Computed values

At the r2SCAN+rVV10 on rescaled PBEsol geometries level, tungsten as a solute on the (111) face of cubic Ir in Fm-3m, #225 (unreconstructed vicinal (332) surface, close-packed B-type steps (triangular microfacet), terrace width 12.5 Å, one W atom per 8.1 Å of step length) (remark: this method missed its lab check) shows a terrace-to-step segregation energy (lowest-energy site on each, positive for enrichment at steps) of 0.46 eV, a shift in step-edge energy per unit length for terrace-to-step transfer of tungsten of -56 meV/Å, a log10 enrichment factor of the preferred step site over the preferred terrace site from dilute-limit Boltzmann statistics at 25 °C of 7.8, a log10 enrichment factor of the preferred step site over the preferred terrace site from dilute-limit Boltzmann statistics at 200 °C of 4.9 and a log10 enrichment factor of the preferred step site over the preferred terrace site from dilute-limit Boltzmann statistics at 400 °C of 3.4. According to PBEsol, the I adatom on the (111) surface of cubic Cu in Fm-3m, #225 (unreconstructed vicinal (332) surface, close-packed B-type steps (triangular microfacet), terrace width 11.7 Å, one I atom per 7.6 Å of step length) (remark: the same calculation in r2SCAN+rVV10 missed its lab check) has a terrace-to-step segregation energy (lowest-energy site on each, positive for enrichment at steps) of 0.22 eV, a shift in step-edge energy per unit length for terrace-to-step transfer of iodine of -29 meV/Å, a log10 enrichment factor of the preferred step site over the preferred terrace site from dilute-limit Boltzmann statistics at 25 °C of 3.6, a log10 enrichment factor of the preferred step site over the preferred terrace site from dilute-limit Boltzmann statistics at 200 °C of 2.3 and a log10 enrichment factor of the preferred step site over the preferred terrace site from dilute-limit Boltzmann statistics at 400 °C of 1.6.